DFT results

Ti2InSi (space group P4/mmm, #123) | rVV10 (remark: doubtful) | average band velocity magnitude at E_F: 3.273 10⁵ m/s
NbAu5 (space group Cmmm, #65) | DFT-PBEsol | D(E) averaged from about 0.2 eV below to about 0.2 eV above E_F: 0.869 states/eV per atom
Pd3Al (space group R-3m) | PET-OMAD-S (machine-learned potential) | maximum phonon frequency at Γ (simulation cell): 241.6 cm⁻¹
FeAu3 (space group Pmmn, #59) | PET-OMat-S (machine-learned potential) | V/N: 16.7 A^3/atom
HfSiGe2O8 (space group Cmmm, #65) | DFT-PBEsol | lowest zone-centre optic mode frequency (negative when imaginary): 49.08 cm⁻¹ | mean electronic dielectric constant ε_∞: 4.449 | isotropically averaged refractive index n(λ → ∞): 2.109
Cd2Zn4Se3Te3 (space group P3m1, #156) | OFR2 (remark: doubtful: the gap is so narrow that the bands may be inverted) | CBM effective mass: 0.09 m_0
Ba2Y2LiAg3 (space group I4mm, #107), uniaxial strain ε = -1.5% along [001] | DFT (LDA) | V/N: 25.9 A^3/atom
Ta4Au (space group Fmmm, #69), under biaxial strain of -3% in the (010) plane | DFT-PBEsol | D(E) averaged from about 0.2 eV below to about 0.2 eV above E_F: 0.859 states/eV per atom | strain energy E_s: 29.37 meV per atom | average in-plane stress (σ_xx + σ_yy)/2 (tensile > 0): -9.857 GPa
HfV2S4Se2 (space group P-3m1, #164) | HSE06+D3(BJ) | magnetic moment per atom: 0.22 μ_B/atom
LaNiZnGe (space group R3m, #160) | PBEsol+DMFT | max. long-lived d moment (PM state): 0.036 Bohr magnetons | largest instantaneous d-shell magnetic moment: 0.952 Bohr magnetons | m*/m_band: 1.101
BaMg2O3 (space group Immm), +0.8% biaxial strain in the (100) plane | optB88-vdW | calculated minimum direct band gap: 3.390 eV
Pt3Al (space group Fm-3m), on the lattice of Cu3Al | optPBE-vdW | lowest zone-centre optic mode frequency (negative when imaginary): 148.4 cm⁻¹
NbNi2 (space group Immm, #71), under biaxial strain of +3.6% in the (001) plane | DFT-PBEsol | calculated band gap: 0.00 eV
Rb2TeS2 (space group Cmc21, #36) | TASK | harmonic mean of the directional hole effective masses: 2.062 m_0
HfAuAl (space group P63/mmc) | DFT (LDA) | D(E) averaged from about 0.2 eV below to about 0.2 eV above E_F: 0.751 states/eV per atom
CaZnO2 (space group P3121) | r2SCAN+D3(BJ) | mean electronic dielectric constant ε_∞: 3.630 | isotropically averaged refractive index n(λ → ∞): 1.905 | linear birefringence (e-ray index minus o-ray index): 0.005
Ca3AuN (space group Pm-3m, #221), +2.4% strain along [001], no Poisson relaxation | hybrid DFT (HSE06) (remark: without LO-TO splitting) | top zone-centre optical mode: 327 cm⁻¹
Ga3Al2P3As2 (space group R3m, #160) | DFT (r2SCAN) | lattice parameter a: 3.922 Å | c: 48.02 Å | calculated density: 3.940 g cm⁻³ | average nearest-neighbor distance ⟨d_NN⟩: 2.383 Å
cubic antiperovskite Ca3GeO (space group Pm-3m, #221), uniaxial strain ε = -0.75% along [001] | PET-OMat-S (machine-learned potential) | strain energy E_s: 0.452 meV per atom | uniaxial stress σ (positive in tension): -0.888 GPa
BaNi2P2 (space group I4/mmm, #139), at 4.5 GPa | hybrid DFT (HSE06) (remark: without LO-TO splitting) | top zone-centre optical mode: 356 cm⁻¹
PbZn3STe3 (space group R3m, #160) | optB88-vdW | heat of formation: -0.41 eV atom⁻¹
ScGa2Zr3N6 (space group C2/m, #12) | DFT-PBEsol | bulk modulus B: 218 GPa
AgBS2 (space group I-42d, #122) | DFT-PBEsol | static dielectric constant: 10.0
TaRu2 (space group Cmmm, #65) | DFT (LDA) | D(E) averaged from about 0.2 eV below to about 0.2 eV above E_F: 0.941 states/eV per atom